In3Se2 (Fdd2), neutral In on the Se site (In_Se), cell size N_atoms = 30; DFT (PBEsol); mean density of states in a window of roughly ±0.4 eV centred on EF: 0.288 states/eV per atom
In3Se4 (R-3m), Na substituting for In (6-fold site), 1 in 12; r2SCAN meta-GGA; mean density of states in a window of roughly ±0.4 eV centred on EF: 0.100 states/eV per atom
Fe4PtPd2Ni3 (P4mm), Co substituting for Fe (Co_Fe) (site 4 of 4), 25% Co doping; HSE06 hybrid DFT; mean density of states in a window of roughly ±0.4 eV centred on EF: 0.475 states/eV per atom; DOS spin polarization near EF: -53.06 %; total magnetization of the cell: 14.7 Bohr magnetons; max. atomic spin moment ms: 3.363 Bohr magnetons
Sr2BiF2 (I4/mmm), neutral interstitial Bi (Bi_i), cell size N_atoms = 25; AM05; mean density of states in a window of roughly ±0.4 eV centred on EF: 0.173 states/eV per atom
Nb3Cr5N4 (P4mm); r2SCAN meta-GGA (remark: doubtful); mean density of states in a window of roughly ±0.4 eV centred on EF: 0.317 states/eV per atom; DOS spin polarization near EF: -12.25 %; max. atomic spin moment ms: 2.500 Bohr magnetons
Hf4S5Te3 (Pm); HSEsol; mean density of states in a window of roughly ±0.4 eV centred on EF: 0.066 states/eV per atom
Hf5Ga2C3 (C2/m), Si substituting for C (Si_C) (site 2 of 2), 1 of 9 replaced; r2SCAN meta-GGA; mean density of states in a window of roughly ±0.4 eV centred on EF: 0.270 states/eV per atom
ordered Ta0.25Nb0.75Zn (I4mm); DFT (PBEsol); mean density of states in a window of roughly ±0.4 eV centred on EF: 0.818 states/eV per atom; frequency of the highest optical mode at Γ in the computed cell: 219.8 cm-1; energy relative to the composition-weighted average of TaZn and NbZn in their P4/nmm forms: 0.352 meV atom⁻¹
CrPd5Te (P4/mmm), neutral Pd-on-Te antisite, 28-atom cell; r2SCAN+rVV10 (remark: not the ground state); mean density of states in a window of roughly ±0.4 eV centred on EF: 0.775 states/eV per atom; DOS spin polarization near EF: 46.68 %; total magnetization of the cell: 12.79 Bohr magnetons; max. atomic spin moment ms: 3.423 Bohr magnetons
CrV2WN4 (P-6m2); r2SCAN+rVV10; mean density of states in a window of roughly ±0.4 eV centred on EF: 0.508 states/eV per atom
Rh2NiInB (P4/mmm), neutral In on the Rh site (In_Rh), cell size N_atoms = 30; DFT (PBEsol); mean density of states in a window of roughly ±0.4 eV centred on EF: 0.432 states/eV per atom
Ag9ZnIn2 (P4/mmm); DFT (PBEsol); mean density of states in a window of roughly ±0.4 eV centred on EF: 0.286 states/eV per atom
Ga3BNAs3 (P1); DFT-LDA; mean density of states in a window of roughly ±0.4 eV centred on EF: 0.109 states/eV per atom
Hf3Zn2In (P4/mmm); HSE12s; mean density of states in a window of roughly ±0.4 eV centred on EF: 0.676 states/eV per atom
BaTi4O6 (P4/mmm); HSE12s; mean density of states in a window of roughly ±0.4 eV centred on EF: 0.332 states/eV per atom
CoSn8 (P31m), neutral Sn interstitial, 27-atom cell; SG4; mean density of states in a window of roughly ±0.4 eV centred on EF: 0.463 states/eV per atom
Hf3TaNb3C7 (Cm), neutral C vacancy (V_C) (site 7 of 7), cell size N_atoms = 42; OFR2; mean density of states in a window of roughly ±0.4 eV centred on EF: 0.268 states/eV per atom
LuAuAl (P31m), Y substituting for Lu (Y_Lu), 1 of 9 replaced; r2SCAN+rVV10+SOC; mean density of states in a window of roughly ±0.4 eV centred on EF: 0.445 states/eV per atom
Ge4Si11C (Pm), neutral Si vacancy (V_Si) (site 6 of 11), cell size N_atoms = 32; GFN1-xTB (tight binding); mean density of states in a window of roughly ±0.4 eV centred on EF: 0.305 states/eV per atom
Zr5Ag (P4/mmm); mBEEF; mean density of states in a window of roughly ±0.4 eV centred on EF: 1.061 states/eV per atom
Mg4Y5Ag (P4/mmm); DFT (PBEsol); mean density of states in a window of roughly ±0.4 eV centred on EF: 1.023 states/eV per atom
211 MAX phase Ta2AlC, Mg substituting for Al (Mg_Al), 1 of 8 replaced; HSE06 hybrid DFT; mean density of states in a window of roughly ±0.4 eV centred on EF: 0.255 states/eV per atom
Ba2AgB2O6 (C2/m), neutral Ag vacancy (V_Ag), cell size N_atoms = 66; DFT (PBEsol); mean density of states in a window of roughly ±0.4 eV centred on EF: 0.110 states/eV per atom
TiS (P63/mmc), B substituting for S, 1 in 18; DFT-LDA; mean density of states in a window of roughly ±0.4 eV centred on EF: 0.683 states/eV per atom